| Compound | Space group | Case | Method | Electronic DOS in a window of about ±0.4 eV centered on the Fermi energy [states/eV per atom] |
|---|---|---|---|---|
| Pd2CuIn | P4/mmm | - | AM05 | 0.248 |
| HfTaV2Ge2 | P4mm | neutral missing hafnium atom (Va(Hf)), supercell of 24 atoms | PBEsol | 0.534 |
| LaCuIn | P31m | - | r2SCAN+SOC | 0.601 |
| Y2Ir3GaSi4 | C222 | - | r2SCAN | 0.441 |
| Ti3Nb2W2N7 | P3m1 | hafnium atom occupying a tungsten lattice site (HfW) (site 2 of 2), 25% Hf substitution | HSE06 | 0.332 |
| ZrIr2In | P4/mmm | yttrium atom occupying a zirconium lattice site (YZr), substitution level 1/8 | HSEsol | 0.275 |
| Y8GaP3Se4 | R-3m | tellurium atom occupying a selenium lattice site (TeSe) (site 2 of 2), substitution level 1/8 | LDA | 0.312 |
| NiCu3 | I4/mmm | - | vdW-DF2 | 0.533 |
| AuAg2Sn | P4/mmm | neutral Ag vacancy, 32-atom cell | HSE06 | 0.280 |
| HfWMo2Si8 | Cmmm | neutral Mo vacancy, 24-atom cell | PBEsol | 0.312 |
| Ca2Ni3AlSi4 | P-4m2 | mercury atom occupying an aluminum lattice site (HgAl), substitution level 1/4 | HSE06 | 0.299 |
| HfZr2Pd4As4 | P1 | neutral native zirconium interstitial (Zr(i)), supercell of 33 atoms | PBEsol | 0.408 |